Calculated properties

Calculations on CsPbBrCl2 in #123 with PBEsol yield a bulk modulus of 24 GPa.
Calculations on L12 PtPd3 with PBEsol yield a bulk modulus of 240 GPa.
With r²SCAN, we obtain for NbTaAl6 in #65 a bulk modulus of 141 GPa.
Calculations on Rb3BrI2 in #164 with PBE yield a bulk modulus of 10 GPa.
With SevenNet-l3i5 (machine-learned potential), we obtain for MgMnTe2 in #8 a bulk modulus of 35 GPa.
With PET-MAD-S 1.6 (machine-learned potential), we obtain for TiSiC2 in #156 a bulk modulus of 187 GPa.
Calculations on BaSr2Ti3O9 in #65 with rigid-ion Morse (force field) yield a bulk modulus of 167 GPa.
Calculations on InB2N3 in #156 with PBEsol yield a bulk modulus of 232 GPa.